Calculated properties

monoclinic In$_2$Ga$_2$PAs$_3$ in Pm, #6 | PBEsol | unit-cell parameter a 5.797 angstrom | unit-cell edge length b 4.103 angstrom | c-axis length 8.262 angstrom | crystallographic density D$_x$ 5.279 g/cm³ | mean nearest-neighbour (NN) spacing 2.460 angstrom | interaxial angle β in the conventional cell 90.08 °